Computed values

Task: estimate the PBEsol result for the band of the C-N stretch of N bonded to C and Mo (mixed with the Mo-N stretch of N bonded to C and Mo; the higher in wavenumber of 2 such; one mode per cell) at the reacting site after the step O-H* + Mo(NtBu)2(NMe2)2 → O-Mo(NtBu)2(NMe2)* + HNMe2 on α-cristobalite SiO2(101) with a single-silanol density of 4.9 nm⁻² (1.6 nm² cell) (remark: such values missed their lab check in r2SCAN+rVV10; the product may have lower forms).
Answer: ν̃_harm 1258 cm⁻¹